Simulation summary

[PBEsol ΔSCF on r²SCAN+rVV10 geometries] Ru(0001)-p(2×2)-O (θ = 1/4, hcp sites), N atom (bonded to 2 C and Hf; one of 2 alike) of intact adsorbed HfCp(NMe2)3, surface coverage 0.99 nm⁻² (remark: not checked against measurements; the hole is probably overscreened in this small cell): N 1s XPS chemical shift vs. gas-phase Hf(C5H5)[N(CH3)2]3 (N bonded to 2 C and Hf) after adding the surface's pre-adsorption work function = 0.26 eV